First-principles data

According to r2SCAN+rVV10, triclinic C14H26Cu2N4O10 (#2) has an average N Bader charge of -1.13 e, an average H Bader charge of 0.26 e, an average Cu Bader charge of 1.19 e, an average C Bader charge of 0.58 e and an average O Bader charge of -1.26 e. According to DFT (r2SCAN), orthorhombic Fe3Rh2Pt3 (#71) has an average Fe Bader charge of 0.83 e, an average Rh Bader charge of -0.18 e and an average Pt Bader charge of -0.71 e. At the DFT (r2SCAN) level, orthorhombic CaAg5Zn2 (#71) shows an average Ca Bader charge of 1.43 e, an average Ag Bader charge of -0.28 e and an average Zn Bader charge of 0.00 e. At the DFT (r2SCAN) level, Y2ZnGa9 (P4/mmm) shows an average Y Bader charge of 1.51 e, an average Zn Bader charge of 0.09 e and an average Ga Bader charge of -0.35 e. According to r2SCAN+rVV10, monoclinic C14H12BrClN2O4 (#4) has an average C Bader charge of 0.37 e, an average H Bader charge of 0.11 e, an average O Bader charge of -1.09 e, an average N Bader charge of -0.93 e, an average Br Bader charge of -0.09 e and an average Cl Bader charge of -0.28 e. At the DFT (r2SCAN) level, orthorhombic Ti2NbGa (#63) shows an average Ti Bader charge of 0.92 e, an average Nb Bader charge of -0.44 e and an average Ga Bader charge of -1.41 e. At the DFT (r2SCAN) level, Sr3In4Sn2 (C2/m) shows an average Sr Bader charge of 1.36 e, an average In Bader charge of -0.44 e and an average Sn Bader charge of -1.16 e. According to r2SCAN+rVV10, triclinic C12H33F12N6NaO12Si2 (#2) has an average F Bader charge of -0.87 e.